{"compound": "CaLuLiS3", "space_group": "C2/m", "method": "WC", "computed energy band gap [eV]": 1.40}